{"compound": "Si vacancy near the SiO2/Si0.75Ge0.25(110) interface (Si0.75Ge0.25 strained to Si)", "system": "depth in Si0.75Ge0.25 = 2.9 Å relative to interface 1, first-shell neighbours 2×Ge, 2×Si", "method": "r2SCAN", "remark": "one site in one model; one charge is only metastable; includes a wider rearrangement of the stack; its rebonding leaves an atom further out short of a bond; not converged with the cell's size; the same calculation in HSE06 missed its lab check", "E_t − E_v (+1/0), Si0.75Ge0.25 [eV]": -0.35}
{"compound": "Ge at an interstitial site near the interface between HfO2/SiO2 and strained Si0.75Ge0.25(001) (in-plane lattice parameter of Si)", "system": "7.0 Å into the Si0.75Ge0.25 from interface 4, the lower (001) face of Si0.75Ge0.25 against SiO2, bonded to 2 Ge + 4 Si at charge +2, bonded to 3 Si at charge -2", "method": "r2SCAN", "remark": "one site in one model; a metastable level in HSE06; the same calculation in HSE06 missed its lab check", "E_t − E_v (+2/+1), Si0.75Ge0.25 [eV]": 0.31}